DFT results

Calculations on tetragonal B3Ni4Pt (I4/mcm) with r²SCAN yield a density ρ of 10.35 g cm⁻³, an E_compound − E_competing phases of 182 meV atom⁻¹, a cohesive energy of the solid of 5.47 eV/atom and a total DOS at the Fermi energy of 0.57 per eV per atom.
Calculations on orthorhombic Br2I4Sn3 (Fdd2) with r2SCAN+rVV10 yield a density ρ of 4.79 g cm⁻³, an E_compound − E_competing phases of 44 meV atom⁻¹ and a cohesive energy of the solid of 2.72 eV/atom.
With r2SCAN+rVV10, we obtain for triclinic Ba20OTe19 (P-1) a density ρ of 5.03 g cm⁻³, an E_compound − E_competing phases of 39 meV atom⁻¹ and a cohesive energy of the solid of 4.49 eV/atom.
With GGA-PBEsol, we obtain for monoclinic HfMo7N12 (Cm) a density ρ of 7.62 g cm⁻³, an E_compound − E_competing phases of 46 meV atom⁻¹ and a total DOS at the Fermi energy of 0.22 per eV per atom.
With r2SCAN+D4, we obtain for rhombohedral GaHfSe3 (R-3) a density ρ of 6.46 g cm⁻³ and an E_compound − E_competing phases of 122 meV atom⁻¹.
Calculations on cubic C8Ti7W (P4332) with r²SCAN yield a density ρ of 6.31 g cm⁻³, an E_compound − E_competing phases of -3 meV atom⁻¹, a cohesive energy of the solid of 7.26 eV/atom and a total DOS at the Fermi energy of 0.24 per eV per atom.
With r2SCANh, we obtain for cubic O32RaSc16Zn7 (P-43m) a density ρ of 4.64 g cm⁻³ and an E_compound − E_competing phases of 58 meV atom⁻¹.
With r²SCAN, we obtain for orthorhombic BCuPt2 (Immm) a density ρ of 15.52 g cm⁻³, an E_compound − E_competing phases of 5 meV atom⁻¹, a cohesive energy of the solid of 5.59 eV/atom and a total DOS at the Fermi energy of 0.25 per eV per atom.
Calculations on cubic Cu3LiTe4Ti (P-43m) with r²SCAN yield a density ρ of 5.56 g cm⁻³, an E_compound − E_competing phases of -4 meV atom⁻¹ and a cohesive energy of the solid of 3.55 eV/atom.
Calculations on orthorhombic K4N20Ta5W10 (Amm2) with r2SCAN+rVV10 yield a density ρ of 11.70 g cm⁻³, an E_compound − E_competing phases of -2 meV atom⁻¹, a cohesive energy of the solid of 6.62 eV/atom and a total DOS at the Fermi energy of 0.10 per eV per atom.
Calculations on trigonal C19Sc8Ti13 (P-3) with r²SCAN yield a density ρ of 4.20 g cm⁻³, an E_compound − E_competing phases of 118 meV atom⁻¹, a cohesive energy of the solid of 6.69 eV/atom and a total DOS at the Fermi energy of 0.10 per eV per atom.
Calculations on rhombohedral Co7GaLu3Mg (R3m) with r²SCAN yield a density ρ of 9.67 g cm⁻³, a cohesive energy of the solid of 4.45 eV/atom and a total DOS at the Fermi energy of 0.519 per eV per atom.
With GGA-PBEsol, we obtain for orthorhombic Li4N16Re3Ta3W4 (Amm2) a density ρ of 11.77 g cm⁻³ and an E_compound − E_competing phases of -43 meV atom⁻¹.
Calculations on tetragonal Hf7Pd8Sb4Sn4 (I-4m2) with r2SCAN+rVV10 yield a density ρ of 10.24 g cm⁻³, an E_compound − E_competing phases of 9 meV atom⁻¹ and a cohesive energy of the solid of 5.43 eV/atom.
With r²SCAN, we obtain for cubic As4Ca4Sn (P-43n) a density ρ of 3.93 g cm⁻³, an E_compound − E_competing phases of 39 meV atom⁻¹ and a cohesive energy of the solid of 3.67 eV/atom.
With r²SCAN, we obtain for tetragonal GeSi2TeTi2 (P4mm) a density ρ of 5.56 g cm⁻³, a cohesive energy of the solid of 4.66 eV/atom and a total DOS at the Fermi energy of 0.33 per eV per atom.